DFT results

The phosphorus–vacancy complex (P_N–V_N) in wurtzite GaN (charge 0, spin 1/2, about Cs symmetry, nucleus: Ga with 4 N at 1.94 to 1.95 Å, 3.2 Å from the atom with the most spin, mean of 2 alike) was studied in PBEsol on HSE06 geometries, where its ⁶⁹Ga quadrupole coupling constant equals -2.56 MHz and its ∫(ρ↑ − ρ↓) dV over the atom's Voronoi cell equals 0.007 electrons.
Within DD-PBE0 on HSE06 geometries, an arsenic dopant on an oxygen site in monoclinic Ga2O3 (charge 0, spin 1/2, on the O site with 3 Ga at a mean 1.91 Å, about Cs symmetry, nucleus: Ga with 6 O at 1.94 to 2.09 Å, 4.46 Å from the atom with the most spin, mean of 2 alike) (remark: this charge is never the stable one) is found to have a ⁶⁹Ga quadrupole coupling constant of 11.4 MHz and a ∫(ρ↑ − ρ↓) dV over the atom's Voronoi cell of 0.004 electrons.